Computed values

Compound; Symmetry; Functional; Result
Hf3CP2; P-3m1; r2SCAN; "interband contribution to ε2 at 0.5 eV 64; interband contribution to ε2 at 0.75 eV 36; interband contribution to ε2 at 1 eV 23; interband contribution to ε2 at 1.25 eV 14; interband contribution to ε2 at 1.5 eV 9.1; interband contribution to ε2 at 2 eV 7.8"
Li8 Pb3; R-3m; r2SCAN; "interband contribution to ε2 at 3 eV 20; interband contribution to ε2 at 5 eV 4.5"
C2 Ga1 Zr4; Cmcm; r2SCAN; "interband contribution to ε2 at 3 eV 13; interband contribution to ε2 at 5 eV 8.8"
Ga3 Pt4 Sc2; C2/m; r2SCAN; "interband contribution to ε2 at 0.5 eV 41; interband contribution to ε2 at 0.75 eV 46; interband contribution to ε2 at 1 eV 37; interband contribution to ε2 at 1.25 eV 32; interband contribution to ε2 at 1.5 eV 29; interband contribution to ε2 at 2 eV 19"
Ca3 Ge2 Ni4; C2/m; r2SCAN; "interband contribution to ε2 at 3 eV 8.1; interband contribution to ε2 at 5 eV 5.1"
Ru1 Si3 Th1; I4mm; r2SCAN; "interband contribution to ε2 at 3 eV 18; interband contribution to ε2 at 5 eV 13"
Ag3 Ba2 Mg1; Fmmm; r2SCAN; "interband contribution to ε2 at 0.5 eV 29; interband contribution to ε2 at 0.75 eV 32; interband contribution to ε2 at 1 eV 24; interband contribution to ε2 at 1.25 eV 21; interband contribution to ε2 at 1.5 eV 20; interband contribution to ε2 at 2 eV 9.6"
V6NiPt; Pm-3; r2SCAN; "interband contribution to ε2 at 0.5 eV 112; interband contribution to ε2 at 0.75 eV 77; interband contribution to ε2 at 1 eV 59; interband contribution to ε2 at 1.25 eV 59; interband contribution to ε2 at 1.5 eV 55; interband contribution to ε2 at 2 eV 41"
Ta3AlC2 MAX phase; -; r2SCAN; "interband contribution to ε2 at 3 eV 17; interband contribution to ε2 at 5 eV 10"
TiNb2V2B6; Cmmm; r2SCAN; "interband contribution to ε2 at 3 eV 16; interband contribution to ε2 at 5 eV 11"
Co2 Ge1 Pt2 Si1; P4mm; r2SCAN; "interband contribution to ε2 at 0.5 eV 33; interband contribution to ε2 at 0.75 eV 27; interband contribution to ε2 at 1 eV 31; interband contribution to ε2 at 1.25 eV 31; interband contribution to ε2 at 1.5 eV 26; interband contribution to ε2 at 2 eV 19"
Cu1 Ga5 La1; P4/mmm; r2SCAN; "interband contribution to ε2 at 3 eV 11; interband contribution to ε2 at 5 eV 6.4"
ZrNiCuIn; F-43m; r2SCAN; "interband contribution to ε2 at 3 eV 15; interband contribution to ε2 at 5 eV 9.9"
In1 Mg5 Pt1; P4/mmm; r2SCAN; "interband contribution to ε2 at 0.5 eV 55; interband contribution to ε2 at 0.75 eV 51; interband contribution to ε2 at 1 eV 32; interband contribution to ε2 at 1.25 eV 27; interband contribution to ε2 at 1.5 eV 27; interband contribution to ε2 at 2 eV 21"
Al1 W1; P4/nmm; r2SCAN; "interband contribution to ε2 at 3 eV 22; interband contribution to ε2 at 5 eV 22"
Hf1 K1 Rh1 S3; P21/m; r2SCAN; "interband contribution to ε2 at 3 eV 7.0; interband contribution to ε2 at 5 eV 3.9"
NbW4Mo5; P4/mmm; r2SCAN; "interband contribution to ε2 at 0.5 eV 43; interband contribution to ε2 at 0.75 eV 34; interband contribution to ε2 at 1 eV 35; interband contribution to ε2 at 1.25 eV 34; interband contribution to ε2 at 1.5 eV 32; interband contribution to ε2 at 2 eV 24"
Cu2Ag2AuZn2; C2/m; r2SCAN; "interband contribution to ε2 at 3 eV 8.0; interband contribution to ε2 at 5 eV 4.0"
Ag2 Br5 Se1; Cmcm; r²SCAN+rVV10; "interband contribution to ε2 at 3 eV 9.1; interband contribution to ε2 at 5 eV 2.4"
Ni4 Rh1 Y1; Cmmm; r2SCAN; "interband contribution to ε2 at 3 eV 13; interband contribution to ε2 at 5 eV 5.8"
Au1 Co1 Se2; P21/m; r2SCAN; "interband contribution to ε2 at 0.5 eV 0.00; interband contribution to ε2 at 0.75 eV 0.03; interband contribution to ε2 at 1 eV 0.39; interband contribution to ε2 at 1.25 eV 6.6; interband contribution to ε2 at 1.5 eV 12; interband contribution to ε2 at 2 eV 17"
Ga1 Sc1 Zr1; P63/mmc; r2SCAN; "interband contribution to ε2 at 3 eV 13; interband contribution to ε2 at 5 eV 7.9"
Cu6 Mg5 Sc1; Cmmm; r2SCAN; "interband contribution to ε2 at 0.5 eV 126; interband contribution to ε2 at 0.75 eV 62; interband contribution to ε2 at 1 eV 47; interband contribution to ε2 at 1.25 eV 36; interband contribution to ε2 at 1.5 eV 24; interband contribution to ε2 at 2 eV 15"
Au1 Hf1 Pd6; P4/mmm; r2SCAN; "interband contribution to ε2 at 3 eV 18; interband contribution to ε2 at 5 eV 6.9"
ZrAu; P4/mmm; r2SCAN; "interband contribution to ε2 at 3 eV 7.2; interband contribution to ε2 at 5 eV 8.3"
As3 S1 Y4; I4/mmm; r2SCAN; "interband contribution to ε2 at 0.5 eV 6.0; interband contribution to ε2 at 0.75 eV 1.6; interband contribution to ε2 at 1 eV 0.67; interband contribution to ε2 at 1.25 eV 0.42; interband contribution to ε2 at 1.5 eV 1.1; interband contribution to ε2 at 2 eV 4.9"
Hf1 Pt4 Ta1; C2/m; r2SCAN; "interband contribution to ε2 at 0.5 eV 12; interband contribution to ε2 at 0.75 eV 12; interband contribution to ε2 at 1 eV 14; interband contribution to ε2 at 1.25 eV 13; interband contribution to ε2 at 1.5 eV 10; interband contribution to ε2 at 2 eV 12"
Mg3 Nb1 Pd12; P4/mmm; r2SCAN; "interband contribution to ε2 at 3 eV 15; interband contribution to ε2 at 5 eV 5.4"
Pd2 Ta1 Te3; P21/m; r²SCAN+rVV10; "interband contribution to ε2 at 3 eV 13; interband contribution to ε2 at 5 eV 8.1"
Au1 La1 Pt1; Imm2; r2SCAN; "interband contribution to ε2 at 3 eV 16; interband contribution to ε2 at 5 eV 8.1"
Ag1 Ga6 Pd2; C2/m; r2SCAN; "interband contribution to ε2 at 3 eV 16; interband contribution to ε2 at 5 eV 6.4"
MgAg4Bi; F-43m; r2SCAN; "interband contribution to ε2 at 3 eV 13; interband contribution to ε2 at 5 eV 3.8"